AM05 run on TaS (space group R3̄m) finished: atomic volume = 15.1 Å³/atom